crystal	symmetry	theory	remark	highest-frequency Γ mode without LO–TO splitting [cm⁻¹]
MnAuKS$_{2}$	#119	PET-OMat-S (machine-learned potential)	not the ground state; without LO-TO splitting	249